DFT results

The reaction NH2N(CH3)2(g) → NH2* + N(CH3)2* (dissociative adsorption; NH2 goes to the Sb atom and N(CH3)2 to the Ga atom) at two bonded surface atoms (bare Ga and bare Sb) on clean (110) surface of GaSb (1.58 nm² surface cell) was studied in HSE06-D3(BJ)//r2SCAN+rVV10 (remark: not checked against measurements), where its adsorption energy before reaction (negative if bound) equals -1.41 eV and its energy of reaction, from isolated reactants to product equals -1.46 eV.
Within RPBE//r2SCAN+rVV10, the reaction O-H* + SiI4 → O-SiI3* + HI (first ligand exchange) on α-cristobalite SiO2(101) with a single-silanol density of 4.9 nm⁻² (1.63 nm² supercell) (remark: not checked against measurements) is found to have a reactant adsorption energy (negative if bound) of 0.32 eV, a ΔE_rxn (separated reactants → separated products) of 0.01 eV, a net energy change from isolated reactants to isolated products at the most favorable site examined of 0.08 eV, a reaction energy ΔEr before product desorption, referenced to the separated reactants of 0.05 eV and a volatile by-product desorption energy of -0.04 eV.
The reaction O-H* + Zr(NMe2)4 → O-Zr(NMe2)3* + HNMe2 (first ligand exchange) on hydroxylated monoclinic HfO2(001), with 7.6 bridging OH per nm² (1.06 nm² cell) was studied in rev-vdW-DF2//r2SCAN+rVV10 (remark: not checked against measurements; crowded by its periodic images), where its reactant adsorption energy (negative if bound) equals -1.94 eV.
The reaction Ga(CH3)3(g) → Ga(CH3)2* + CH3* (dissociative adsorption) at two neighbouring atoms of a step's edge (bare Si and bare Si) on otherwise H-covered Si(001)-2×1 with unrebonded SB steps (4.73 nm² cell) was studied in HSE06-D3(BJ)//r2SCAN+rVV10 (remark: not checked against measurements; its electronic state is in doubt), where its adsorption energy before reaction (negative if bound) equals -0.59 eV.
Within rev-vdW-DF2//r2SCAN+rVV10, the reaction SiH2Cl2(g) → SiH2Cl* + Cl* (dissociative adsorption) at the two atoms of one dimer (bare Si and bare Si) on 3C-SiC(001)-2x1, H-covered except at the site (1.52 nm² surface cell) (remark: not checked against measurements) is found to have an adsorption energy before reaction (negative if bound) of -0.48 eV and an energy of reaction, from isolated reactants to product of -2.69 eV.
Within HSE06-D3(BJ)//r2SCAN+rVV10, the reaction AsH3(g) → AsH2* + H* (dissociative adsorption) at the two atoms of one dimer (bare As and bare As) on clean AlAs(001)-c(4×4)β (the dimer sits at the centre of its block, 1.28 nm² lateral cell) (remark: not checked against measurements) is found to have a reactant adsorption energy (negative if bound) of -0.43 eV.
The reaction H2 → H* + H* (dissociative adsorption) on bare Ag(111) facet (1.15 nm² surface cell) was studied in RPBE//r2SCAN+rVV10 (remark: not checked against measurements), where its adsorption energy before reaction (negative if bound) equals 0.04 eV, its energy of reaction, from isolated reactants to product equals 0.98 eV and its energy of reaction from isolated reactants to product, at the best site identified equals 0.66 eV.
The reaction AlCl3(g) + H* → AlCl2* + HCl(g) (exchange with a surface group; the molecule's Cl atom bonds to the surface group's H atom, and the rest of the molecule stays on the surface) at a surface In atom on InN(0001):H (H on 3 of every 4 surface atoms, 1.30 nm² slab cell) was studied in HSE06-D3(BJ)//r2SCAN+rVV10 (remark: not checked against measurements), where its adsorption energy before reaction (negative if bound) equals -1.87 eV, its ΔE_rxn from the separated reactants to the separated products equals -0.50 eV, its energy of the adsorbed products relative to the separated reactants, before desorption equals -0.76 eV and its energy of desorption of the gaseous product equals 0.26 eV.